{"compound": "Al3 N1 P2", "space_group": "I-4m2", "method": "PBE", "VRH shear modulus G [GPa]": 56.34, "VRH Young's modulus [GPa]": 143.1, "stiffness matrix element C11 [GPa]": 196.6, "stiffness matrix element C12 [GPa]": 50.21, "stiffness matrix element C13 [GPa]": 79.38}
{"compound": "InGaAlP3", "space_group": "P3m1", "system": "on the lattice of InGaAlAs3", "method": "PBEsol", "VRH shear modulus G [GPa]": 37.93, "VRH Young's modulus [GPa]": 88.69, "stiffness matrix element C11 [GPa]": 98.61, "stiffness matrix element C12 [GPa]": 21.79, "stiffness matrix element C13 [GPa]": 11.68}
{"compound": "tungsten mononitride", "space_group": "P63mc", "method": "SevenNet-l3i5 (machine-learned potential)", "VRH shear modulus G [GPa]": 73.54, "VRH Young's modulus [GPa]": 203.6, "stiffness matrix element C11 [GPa]": 379.3, "stiffness matrix element C12 [GPa]": 204.8, "stiffness matrix element C13 [GPa]": 209.5, "stiffness matrix element C33 [GPa]": 733.9, "experimental value": "WN (phase not stated): Young's modulus 390 GPa (single crystal)"}
{"compound": "CaGa2Al2", "space_group": "C2/m", "method": "SevenNet-l3i5 (machine-learned potential)", "VRH shear modulus G [GPa]": 12.05, "VRH Young's modulus [GPa]": 33.70}
{"compound": "ordered In0.25Sc0.25Al0.5N", "space_group": "P-42m", "method": "SevenNet-0 (machine-learned potential)", "VRH shear modulus G [GPa]": 70.35, "VRH Young's modulus [GPa]": 185.1, "stiffness matrix element C11 [GPa]": 217.4, "stiffness matrix element C12 [GPa]": 135.2, "stiffness matrix element C13 [GPa]": 140.7, "stiffness matrix element C33 [GPa]": 241.1}
{"compound": "rock-salt VC", "space_group": "Fm-3m", "method": "GFN1-xTB (tight binding)", "VRH shear modulus G [GPa]": 115.4, "VRH Young's modulus [GPa]": 293.6, "stiffness matrix element C11 [GPa]": 410.6, "stiffness matrix element C12 [GPa]": 116.6, "stiffness matrix element C44 [GPa]": 98.14, "Voigt-Reuss-Hill Poisson ratio ν_VRH": 0.272, "experimental value": "shear modulus 163 GPa (polycrystal, 298 K), Young's modulus 434 GPa (B1), Poisson's ratio 0.22 (cubic)"}
{"compound": "CsCl-type cobalt monosilicide", "method": "PBE", "remark": "doubtful: the cell is unstable against strain in DFT", "VRH shear modulus G [GPa]": 25.52, "VRH Young's modulus [GPa]": 73.50, "stiffness matrix element C11 [GPa]": 209.2, "stiffness matrix element C12 [GPa]": 201.9, "stiffness matrix element C44 [GPa]": 68.36, "Voigt-Reuss-Hill Poisson ratio ν_VRH": 0.440}
{"compound": "Be3 Mg1 O4", "space_group": "I-42m", "method": "MACE-MPA-0 (machine-learned potential)", "VRH shear modulus G [GPa]": 95.61, "VRH Young's modulus [GPa]": 242.1, "stiffness matrix element C11 [GPa]": 272.7, "stiffness matrix element C12 [GPa]": 133.3, "stiffness matrix element C13 [GPa]": 134.4, "stiffness matrix element C33 [GPa]": 215.3}
{"compound": "TiTa2Ge2Si4", "space_group": "C2", "method": "MACE-MPA-0 (machine-learned potential)", "VRH shear modulus G [GPa]": 131.9, "VRH Young's modulus [GPa]": 324.1, "Voigt-Reuss-Hill Poisson ratio ν_VRH": 0.229, "polycrystalline P-wave velocity [km/s]": 6.723, "isotropic aggregate VS [km/s]": 3.988, "Debye temperature ΘD from the average sound velocity [K]": 535.0}
{"compound": "C5 Ta1 Ti4", "space_group": "I4/mmm", "method": "MACE-MPA-0 (machine-learned potential)", "VRH shear modulus G [GPa]": 214.2, "VRH Young's modulus [GPa]": 516.1, "stiffness matrix element C11 [GPa]": 565.8, "stiffness matrix element C12 [GPa]": 189.3, "stiffness matrix element C13 [GPa]": 119.1, "stiffness matrix element C33 [GPa]": 634.7}
{"compound": "cadmium metastannate", "space_group": "R32", "method": "PBEsol", "VRH shear modulus G [GPa]": 48.87, "VRH Young's modulus [GPa]": 132.5, "stiffness matrix element C11 [GPa]": 242.6, "stiffness matrix element C12 [GPa]": 150.2, "stiffness matrix element C13 [GPa]": 101.8}
{"compound": "La1 Zn1", "space_group": "Pm-3m", "method": "MACE-MPA-0 (machine-learned potential)", "VRH shear modulus G [GPa]": 21.90, "VRH Young's modulus [GPa]": 56.32, "stiffness matrix element C11 [GPa]": 61.24, "stiffness matrix element C12 [GPa]": 35.02, "stiffness matrix element C44 [GPa]": 30.89, "Voigt-Reuss-Hill Poisson ratio ν_VRH": 0.285}
{"compound": "ordered Ga0.5Al0.5P0.5Sb0.5", "space_group": "Pm", "method": "PET-OMat-S (machine-learned potential)", "VRH shear modulus G [GPa]": 35.31, "VRH Young's modulus [GPa]": 88.42, "Voigt-Reuss-Hill Poisson ratio ν_VRH": 0.252, "empirically predicted hardness HV [GPa]": 5.332, "polycrystalline P-wave velocity [km/s]": 5.085, "isotropic aggregate VS [km/s]": 2.927}
{"compound": "CaCdAsBr", "space_group": "Pmm2", "method": "PBE", "VRH shear modulus G [GPa]": 5.47, "VRH Young's modulus [GPa]": 14.84, "Voigt-Reuss-Hill Poisson ratio ν_VRH": 0.358, "polycrystalline P-wave velocity [km/s]": 2.659, "isotropic aggregate VS [km/s]": 1.251}
{"compound": "2H-gallium(III) arsenide", "method": "r2SCAN+D3(BJ)", "VRH shear modulus G [GPa]": 47.04, "VRH Young's modulus [GPa]": 117.2, "stiffness matrix element C11 [GPa]": 146.1, "stiffness matrix element C12 [GPa]": 50.19, "stiffness matrix element C13 [GPa]": 32.35, "experimental value": "GaAs (F-43m): shear modulus 47 GPa (polycrystal, 298 K), Young's modulus 116 GPa"}
{"compound": "Nb1 O4 Zr1", "space_group": "P21", "method": "MACE-MPA-0 (machine-learned potential)", "VRH shear modulus G [GPa]": 70.60, "VRH Young's modulus [GPa]": 185.1, "Voigt-Reuss-Hill Poisson ratio ν_VRH": 0.311, "polycrystalline P-wave velocity [km/s]": 6.606, "isotropic aggregate VS [km/s]": 3.458, "Debye temperature ΘD from the average sound velocity [K]": 508.3}